Simulation summary

half-Heusler ThRhSb, Se_Sb defect, 1 out of 8 / PET-OMat-S (machine-learned potential) / substitution energy: -0.1 eV
orthorhombic MgZr2N3 [Pnma], (001) slab, 9.5-Å-thick slab / HSE06 hybrid DFT / work function: 2.4 eV
tetragonal MoO2, (101) slab, 7.8-Å-thick slab / DFT-LDA / net magnetic moment μ: 0.0 Bohr magnetons per atom
tetragonal Zr2PdH2 [I4/mmm], (100) slab, 4.7-Å-thick slab / r²SCAN+D3(BJ)-ATM / near-Fermi-level density of states (DOS, window half-width ≈ 0.2 eV): 0.669 states/eV per atom
In2TeSe [P63mc], sheet, 2 layers / HSE06+D3 / mean NN distance: 2.739 angstrom / vertical height h between the lowest and highest atoms: 14.27 angstrom / mean interlayer spacing ⟨d⟩: 8.869 angstrom
tetragonal Cs2ZrBr5I [I4mm], Rb_Cs defect, 1 out of 8 / DFT (PBEsol) / calculated widest DOS gap near the Fermi level E_F: 2.193 eV / calculated energy separation between the highest filled and lowest empty states: 2.193 eV
ScPd5As [P4/mmm], Ga substituting for As, 1 in 4 / r2SCAN meta-GGA / substitution energy: -0.5 eV
orthorhombic CsRbBr2F2 [Cmcm] / SevenNet-l3i5 (machine-learned potential) / polycrystalline shear modulus in the Voigt-Reuss-Hill approximation: 6.09 GPa / Hill-averaged Young's modulus: 16.08 GPa / highest zone-center phonon frequency of the computed cell: 294.9 cm^-1 / excess enthalpy over a mechanical mixture of I4/mmm RbBrF and I4/mmm CsBrF: 5.489 meV per atom / Voigt-Reuss-Hill Poisson ratio ν_VRH: 0.320 / polycrystalline longitudinal elastic wave velocity v_l: 2.480 km/s
orthorhombic In3AlP2As2 [Fmm2] / HSE06 hybrid DFT / V/N: 25 Å³/atom
monoclinic TiCoNi2Si2 [P21/m], (100) slab, 11.4-Å-thick slab / r2SCAN meta-GGA / work function: 4.7 eV
Ba3Sc4O9 [R-3m] / HSE06 hybrid DFT / V/N: 14 Å³/atom
WO3 [P4/nmm], Mg substituting for W, 1 in 8 / r2SCAN meta-GGA / lattice parameter a: 5.385 angstrom / cell length c: 3.905 angstrom / average distance from the impurity site to the 6 nearest atoms: 1.988 angstrom / lattice volume change on a per-atom basis: 1.008 %
zircon-type YVO4, Al_V defect, 1 out of 6 / r²SCAN+rVV10 / total spin magnetic moment of the cell: 2 μ_B / maximum site-projected spin moment: 0.374 μ_B
CoPdAu2Sn4 [C2/m], (010) surface, 10.3 Å film / WC (remark: doubtful: it includes the strain energy of another functional's geometry) / surface energy σ: 1.2 J m-2
Cr3Ge [Pm-3n], As substituting for Ge, 1 in 8 / r2SCAN meta-GGA / lattice parameter a: 4.545 angstrom / average distance from the impurity site to the 12 nearest atoms: 2.539 angstrom / lattice volume change on a per-atom basis: -0.070 %
tetragonal LiAg3Br4 [I-42m], Zn_Li defect, 1 out of 4 / r2SCAN meta-GGA / substitution energy: 3.2 eV
Sr2GeO4 [P21/c], Pd substituting for Ge, 1 in 4 / DFT (PBEsol) / lattice parameter a: 5.819 angstrom / unit-cell parameter b: 7.229 angstrom / cell length c: 11.07 angstrom / average distance from the impurity site to the 4 nearest atoms: 1.921 angstrom / lattice volume change on a per-atom basis: 1.087 %
orthorhombic Sr4Zn3Ga [Pmm2], Vac_Ga^0 defect, 32 atoms per supercell / HSE06 hybrid DFT / near-Fermi-level density of states (DOS, window half-width ≈ 0.4 eV): 0.686 states/eV per atom
rhombohedral ZrTa3C4 [R-3m], Vac_Ta^0 defect (site 2 of 2), supercell size: 32 atoms, reference: pure elements / r2SCAN meta-GGA / energy of formation: 4.2 eV
hexagonal MgTi2C [P63/mmc], Vac_Mg^0 defect, supercell size: 32 atoms, reference: pure elements / TM (remark: doubtful: it includes the strain energy of another functional's geometry) / energy of formation: 2.0 eV
MgIn2Po4 [I-42m], (101) surface, 11.4 Å film / DFT (PBEsol) / surface energy σ: 0.3 J m-2
tetragonal Ti2Pt [I4/mmm], (100) slab, 7.8-Å-thick slab / MS-PBEl / near-Fermi-level density of states (DOS, window half-width ≈ 0.2 eV): 1.028 states/eV per atom
BiVO4 [Pnna], neutral O interstitial, 48-atom cell, from the pure elements / r²SCAN+D3(BJ)-ATM / energy of formation: 1.4 eV
In2PAs [Pca21], (100) surface, 10.9 Å film / HSEsol / conduction band minimum below the vacuum level: 4.3 eV
hexagonal HfRh3Ge2 [P63/mmc], Hf_Rh^0 defect (14-fold site), supercell size: 36 atoms, reference: pure elements / HSE06 hybrid DFT (remark: doubtful: it includes the strain energy of another functional's geometry) / energy of formation: 1.1 eV
monoclinic In5Sn2Bi5 [C2/m], Ge_Bi defect (12-fold site), 1 out of 15 / DFT (PBEsol) / lattice parameter a: 11.31 angstrom / unit-cell parameter b: 5.136 angstrom / cell length c: 12.49 angstrom / average distance from the impurity site to the 12 nearest atoms: 3.354 angstrom / lattice volume change on a per-atom basis: -1.413 %
orthorhombic In2BiTe [Cmcm], (001) slab, 12.4-Å-thick slab / DFT (PBEsol) / work function: 4.1 eV
trigonal ScInGaN3 [P3m1], Y_Sc defect (site 2 of 2), 1 out of 6 / SevenNet-l3i5 (machine-learned potential) / substitution energy: 0.6 eV
La4Pt3Pb [Pmm2] / r2SCAN meta-GGA / V/N: 27 Å³/atom
rhombohedral Pt2AgB [R3m], (11-20) slab, 9.1-Å-thick slab / r2SCAN meta-GGA / calculated E_gap: 0.0 eV
Ti2AlN MAX phase, Mo_Al defect, 1 out of 8 / r2SCAN meta-GGA / near-Fermi-level density of states (DOS, window half-width ≈ 0.4 eV): 0.450 states/eV per atom
Ti6IrBi [Pm-3], Cu substituting for Ir, 1 in 4 / DFT (PBEsol) / substitution energy: 1.9 eV